DFT results

DFT (r2SCAN) gives Ti4Pt4Ge3Si (No. 38) (remark: doubtful) an effective mass of electrons of 0.59 m₀. DFT (PBEsol) gives NaZnTeH (No. 166) an effective mass of electrons of 0.30 m₀. DFT (PBEsol) predicts that BaCu2Si (Pmmn) (on the lattice of BaNi2Si) has a bulk resistivity at room temperature of 37 micro-ohm cm. When In2O3 (Ia-3) at ambient pressure is measured, the optical gap is 3.7 eV. hybrid DFT (HSE06) gives indium(III) oxide (No. 194) (external pressure of 2 GPa) a calculated min. direct gap of 2.756 eV.